Calculated properties

When Ni3Tl2S2 [R-3m] is calculated with r2SCAN + SOC, the nickel orbital moment m$_{orb}$ for S ∥ c is 0.019 μB and the orbital magnetic moment of nickel with spins along the a axis is 0.015 μB.
We ran DFT (r2SCAN) on BaPtCd$_{2}$ [Cmcm, #63] and found that its electric field gradient V$_{zz}$ at Pt is 21.5 ×10²¹ V/m² and its Pt-site field-gradient asymmetry parameter is 0.47.